Calculated properties

1. rhombohedral Cl4PbSn (space group R-3m): r2SCAN+rVV10 energy of formation -1.2 eV per atom
2. trigonal HgPbS2 (space group P3m1): LDA mean electron mass 0.18 electron masses